Simulation summary

Calculations on a 5-atom rhenium cluster supported on β-Si$_3$N$_4$(10-10) bearing 4.5 NH$_2$ and 4.5 NH per square nanometre (unreacted adsorbed state) with r2SCAN+rVV10 (remark: this method missed its lab check; may include a change of the surface itself; rests on an intact structure that is metastable against reacting with the surface) yield an energy of the heaped or upright form relative to the flat-lying form of -2.92 eV.
Calculations on a 4-atom Re cluster on α-cristobalite SiO2(101) with 2.4 OSiMe3 and 2.4 OH per nm² (unreacted with the surface) with HSE06+D3(BJ)//r2SCAN+rVV10 (remark: the same calculation in r2SCAN+rVV10 missed its lab check; may include a change of the surface itself; an atom lies within the surface; a lower flat form between the capping groups may have been missed; rests on an intact structure that is metastable against reacting with the surface; the program warned about an electronic state; the flat form may be barely stable, or a saddle; the flat form isn't level) yield an energy of the heaped or upright form relative to the flat-lying form of -1.16 eV.
Calculations on Pd_4 on clean Si(100)-p(2×2) with buckled dimers (unreacted adsorbed state) with r2SCAN+rVV10 (remark: this method missed its lab check; an atom lies within the surface; rests on an intact structure that is metastable against reacting with the surface; the flat form isn't level) yield an energy of the heaped or upright form relative to the flat-lying form of 1.04 eV.
Calculations on Fe_5 on NH-terminated TiN(111), NH filling every site of the next N layer (unreacted adsorbed state) with RPBE (remark: the same calculation in r2SCAN+rVV10 missed its lab check; rests on an intact structure that is metastable against reacting with the surface; its magnetic state differs between methods; an idealized termination; the flat form isn't level) yield an energy of the heaped or upright form relative to the flat-lying form of -2.74 eV.
With rev-vdW-DF2, we obtain for the Pt_4 cluster on a 1T-PtSe$_2$ monolayer (unreacted adsorbed state) (remark: the same calculation in r2SCAN+rVV10 missed its lab check; rests on an intact structure that is metastable against reacting with the surface) an energy of the heaped or upright form relative to the flat-lying form of -0.43 eV.
Calculations on a 4-atom Fe cluster on monolayer MoSe2 (unreacted with the surface) with DFT-PBEsol (remark: the same calculation in r2SCAN+rVV10 missed its lab check; rests on an intact structure that is metastable against reacting with the surface; the flat form isn't level) yield an energy of the heaped or upright form relative to the flat-lying form of -0.80 eV.